Computed values

At the r2SCAN+rVV10 level, ZnSb2 (space group #98) shows a heat of formation of 0.0 eV per atom.
According to r²SCAN, MgPdSi (space group F-43m) has a heat of formation of -0.4 eV per atom.
According to rev-vdW-DF2, PbSc2Br8 (space group P2) has a heat of formation of -1.5 eV per atom.
At the GGA-PBEsol level, ScGa2O3(BO3) (space group #11) shows a heat of formation of -2.5 eV per atom.